{"formula": "lithium cobalt fluoride (Li₅CoF₈)", "sg": "Cmmm", "xc": "r²SCAN+U shifted to the HSE06 gap", "onset of direct absorption at 1 per μm [eV]": 5.53, "calculated onset above band gap [eV]": 0.07, "onset of direct absorption at 10 per μm [eV]": 6.70, "direct absorption at 589 nm [per μm]": 0.00, "efficiency of an ideal solar cell 0.5 μm thick by direct absorption [%]": 0.0}
{"formula": "silver indium fluoride (Ag₅InF₈)", "sg": "C2/m", "xc": "r2SCAN", "bulk over shear modulus": 6.49, "longitudinal sound speed [km/s]": 3.04, "transverse sound speed [km/s]": 1.09, "mean sound speed [km/s]": 1.23, "Debye temperature [K]": 147, "minimum lattice thermal conductivity [W/(m K)]": 0.46}
{"formula": "NaCmF₄", "sg": "P3", "xc": "r2SCAN", "electrons per atom (filled shells, Cm 6d)": 0.9, "band centre from the valence band top (filled shells, Cm 6d) [eV]": -4.08, "electrons per atom (filled shells, Cm 5f)": 7.1, "band centre from the valence band top (filled shells, Cm 5f) [eV]": -0.19, "electrons per atom (filled shells, F 2p)": 5.6, "band centre from the valence band top (filled shells, F 2p) [eV]": -3.25}
{"formula": "WFe₂Ni₂ intermetallic", "sg": "C2/m", "xc": "r2SCAN", "site moments (W) [μB]": -0.48, "site moments (Fe) [μB]": 2.67, "site moments (Ni) [μB]": 0.37}
{"formula": "cesium samarium holmium telluride (Cs₃Sm₂HoTe₆)", "sg": "C2/m", "xc": "r²SCAN+rVV10", "electron density of states mass [m_e]": 1.2, "effective density of conduction states at 300 K [per cm³]": 3.3e+19, "distance to the next conduction band [eV]": 0.28, "hole mass [m_e]": 0.53, "hole density of states mass [m_e]": 1.1, "effective density of valence states at 300 K [per cm³]": 2.8e+19}
{"formula": "NpPd₅Al₂ intermetallic", "sg": "I4/mmm", "xc": "r2SCAN", "electrons per atom (filled shells, Al 3p)": 2.1, "band centre from the Fermi level (filled shells, Al 3p) [eV]": -4.15}
{"formula": "ScTi2N", "sg": "Cmmm", "xc": "r2SCAN", "energy of formation [eV/atom]": -1.02}
{"formula": "thallium manganese uranium selenide (Tl₃Mn₂USe₆)", "sg": "C2/m", "xc": "r²SCAN+rVV10", "effective density of valence states at 300 K [per cm³]": 2.6e+19, "distance to the next valence band of its spin [eV]": 0.14, "distance to the valence top of the other spin [eV]": 0.22}
{"formula": "Mg₄TeSe₂S", "sg": "P4̄m2", "xc": "r²SCAN+rVV10 shifted to the HSE06 gap", "onset of direct absorption at 1 per μm [eV]": 3.53, "calculated onset above band gap [eV]": 0.67, "onset of direct absorption at 10 per μm [eV]": 4.70, "direct absorption at 589 nm [per μm]": 0.00, "efficiency of an ideal solar cell 0.5 μm thick by direct absorption [%]": 2.2}
{"formula": "PtCu2Zn", "sg": "P4/mmm", "xc": "r2SCAN", "elastic constant (C11) [GPa]": 244, "elastic constant (C12) [GPa]": 150, "elastic constant (C13) [GPa]": 148, "elastic constant (C33) [GPa]": 242, "elastic constant (C44) [GPa]": 102, "elastic constant (C66) [GPa]": 88.6}
{"formula": "TlFeBr3", "sg": "Pnma", "xc": "r²SCAN+U+rVV10", "distance to the next valence band of its spin [eV]": 0.01}
{"formula": "La₂AgGa₃ intermetallic", "sg": "P3m1", "xc": "r2SCAN", "electrons per atom (filled shells, Ga 4s)": 1.1, "band centre from the Fermi level (filled shells, Ga 4s) [eV]": -6.34, "electrons per atom (filled shells, Ga 4p)": 2.1, "band centre from the Fermi level (filled shells, Ga 4p) [eV]": -2.15}